DFT results

trigonal Zr₂HfSiC₄ (space group P3m1), (112̄0) surface, 3.4 Å film
functional: r²SCAN
specific surface energy: 1.26 J/m^2

ZrO2 (space group C2/m), (010) surface, 16.3 Å film
functional: HSE06
specific surface energy: 1.38 J/m^2
lab value: ZrO2 (amorphous): mean surface energy 0.5 J/m² (surface in air, drop solution calorimetry)

monoclinic ZnMg₃Ca (space group P2₁/m), (010) surface, 6.4 Å film
functional: r2SCAN+D3(BJ)
remark: doubtful: it includes the strain energy of another functional's geometry
specific surface energy: 0.89 J/m^2

orthorhombic MnZr₂Hf₃ (space group Cmmm), (100) surface, 7.3 Å film
functional: MACE-MPA-0 (machine-learned potential)
specific surface energy: 1.46 J/m^2

orthorhombic HfY₂O₅ (space group Cmcm), (001) surface, 16.1 Å film
functional: vdW-DF-C09
remark: doubtful: it includes the strain energy of another functional's geometry
specific surface energy: 1.58 J/m^2

orthorhombic NiCoGe₂ (space group Pmn2₁), (010) surface, 15.9 Å film
functional: SevenNet-l3i5 (machine-learned potential)
specific surface energy: 1.54 J/m^2

orthorhombic Rh₃V₂ (space group Immm), (110) surface, 6.5 Å film
functional: r2SCAN+SOC
specific surface energy: 2.27 J/m^2

cubic Nb (space group Fd3̄m), (111) surface, 11.0 Å film
functional: HSE06
remark: doubtful: it includes the strain energy of another functional's geometry
specific surface energy: 2.58 J/m^2
lab value: Nb (Im-3m): mean surface energy 2.1 J/m² (high temperature, near melting point)

CaCl2-type PtO₂, (100) surface, 13.4 Å film
functional: SevenNet-l3i5 (machine-learned potential)
specific surface energy: 1.33 J/m^2

CaAgGe2 (space group P21/m), (010) surface, 4.2 Å film
functional: LDA
specific surface energy: 1.00 J/m^2

rhombohedral Sn₄AuCo (space group R3̄m), (112̄0) surface, 13.4 Å film
functional: PBEsol
specific surface energy: 0.72 J/m^2

orthorhombic GaAsO₄ (space group C222₁), (110) surface, 10.0 Å film
functional: HSE12s
remark: doubtful: it includes the strain energy of another functional's geometry
specific surface energy: 0.90 J/m^2

hexagonal Ga₃RhIr₂Zr₃ (space group P6̄2m), (101̄0) surface, 12.4 Å film
functional: HISS
remark: doubtful: it includes the strain energy of another functional's geometry
specific surface energy: 2.37 J/m^2

Hf5Fe4Ga (space group P4/mmm), (101) surface, 9.2 Å film
functional: PBEsol
remark: doubtful
specific surface energy: 2.59 J/m^2

tetragonal Cu₂MgGeSe₄ (space group I4̄2m), (100) surface, 8.6 Å film
functional: BEEF-vdW
remark: doubtful: it includes the strain energy of another functional's geometry
specific surface energy: 0.76 J/m^2

tetragonal TiHf₄N₄ (space group I4/m), (001) surface, 6.8 Å film
functional: PET-MAD-S 1.6 (machine-learned potential)
specific surface energy: 1.76 J/m^2

Ca3NiAl3Si2 (space group P-62m), (10-10) surface, 17.7 Å film
functional: PET-OMat-S (machine-learned potential)
specific surface energy: 0.99 J/m^2

CaPtSiGe2 (space group I4mm), (100) surface, 8.7 Å film
functional: PET-MAD-S 1.6 (machine-learned potential)
specific surface energy: 0.86 J/m^2

tetragonal ordered Mg₀.₅Cd₀.₂₅Zn₀.₂₅O (space group I4̄2m), (100) surface, 4.7 Å film
functional: LDA
remark: doubtful: it includes the strain energy of another functional's geometry
specific surface energy: 2.50 J/m^2

cubic SnAuAg (space group F4̄3m), (110) surface, 9.0 Å film
functional: r2SCAN+SOC
remark: doubtful: it includes the strain energy of another functional's geometry
specific surface energy: 0.71 J/m^2

ScIn2N3 (space group P3m1), (11-20) surface, 7.0 Å film
functional: AM05
remark: doubtful: it includes the strain energy of another functional's geometry
specific surface energy: 1.43 J/m^2

orthorhombic Ti₅As₂S (space group Pbam), (100) surface, 10.2 Å film
functional: r2SCAN+rVV10
remark: doubtful: it includes the strain energy of another functional's geometry
specific surface energy: 2.18 J/m^2

hexagonal CrGe (space group P6/mmm), (101̄0) surface, 5.7 Å film
functional: PET-OMat-S (machine-learned potential)
specific surface energy: 1.66 J/m^2

triclinic GaAuTe₃ (space group P1̄), (010) surface, 19.2 Å film
functional: r²SCAN
remark: doubtful: it includes the strain energy of another functional's geometry
specific surface energy: 0.19 J/m^2